{"compound": "V_O near the Al₂O₃/GaN(0001) interface", "system": "Ga-face (0001) GaN/amorphous Al₂O₃ interface 1, 0.8 Å on the a-Al₂O₃ side, bonded to 2 Al + 1 Ga", "method": "HSE", "remark": "one site in one model; a metastable level; a lower structure may be missing; this method missed its lab check", "energy of the +2/+1 transition level relative to the valence-band edge of GaN [eV]": 2.27, "trap level (+2/+1) below E_C of GaN [eV]": 0.94, "(+2/+1) charge transition level above the a-Al₂O₃ VBM [eV]": 2.78, "separation between the amorphous Al₂O₃ conduction-band edge and the +2/+1 trap level, E_C − E_t [eV]": 2.65}
{"compound": "an N dangling bond (backed by three Ga) near the interface of SiO2 on GaN(1-100)", "system": "1.0 Å into the GaN from interface 1", "method": "HSE", "remark": "one site in one model; this method failed its lab check on Si and SiC", "energy of the 0/-1 transition level relative to the valence-band edge of GaN [eV]": 1.41, "trap level (0/-1) below E_C of GaN [eV]": 1.80, "(0/-1) charge transition level above the a-SiO₂ VBM [eV]": 2.31, "separation between the amorphous SiO₂ conduction-band edge and the 0/-1 trap level, E_C − E_t [eV]": 5.17}
{"compound": "a Ga vacancy near the interface of pseudomorphic Al0.5Ga0.5N on GaN(0001)", "system": "6.0 Å into the Al0.5Ga0.5N from interface 2, the N face, (000-1), of GaN against Al0.5Ga0.5N, at a site bonded to 4 N", "method": "HISS", "remark": "one site in one model; the defect moves or rebonds away from this site; the same calculation in HSE06 missed its lab check", "energy of the +3/0 transition level relative to the valence-band edge of GaN [eV]": 0.74}
{"compound": "interstitial H near the interface of pseudomorphic Al0.25Ga0.75N on GaN(0001)", "system": "0.1 Å into the Al0.25Ga0.75N from interface 2, the N face, (000-1), of GaN against Al0.25Ga0.75N, bonded to 1 Ga + 1 N at charge +1, bonded to 1 Al + 2 Ga at charge -1", "method": "HISS", "remark": "one site in one model; its depth differs with its charge; the same calculation in HSE06 missed its lab check", "energy of the +1/-1 transition level relative to the valence-band edge of GaN [eV]": 3.22}
{"compound": "Ga DB backed by three N atoms near the GaN(0001)/Al₂SiO₅ interface", "system": "Al₂SiO₅/GaN interface 1, gallium-polar (0001) orientation of the GaN, 0.8 Å into the GaN", "method": "r²SCAN", "remark": "one site in one model; one charge is only metastable; the same calculation in HSE06 failed its lab check on Si and SiC", "energy of the 0/-1 transition level relative to the valence-band edge of GaN [eV]": 2.90}
{"compound": "near-interface N dangling bond back-bonded to two Si for Si₃N₄ on polar GaN faces", "system": "interface 1 between GaN (Ga face, (0001)) and amorphous Si₃N₄, 3.3 Å into the Si₃N₄", "method": "TASK", "remark": "one site in one model; one charge is only metastable; the glass itself may hold the carrier; the defect moves or rebonds away from this site; the same calculation in HSE06 missed its lab check", "energy of the 0/-1 transition level relative to the valence-band edge of GaN [eV]": 0.07}
{"compound": "V_O near the HfO₂/GaN(0001) interface", "system": "HfO₂/GaN interface #1 (Ga-polar, (0001)), 2.5 Å on the amorphous HfO₂ side, bonded to 3 Hf", "method": "r²SCAN", "remark": "one site in one model; a metastable level in HSE06; the defect moves or rebonds away from this site; the same calculation in HSE06 missed its lab check", "energy of the +1/0 transition level relative to the valence-band edge of GaN [eV]": 2.26}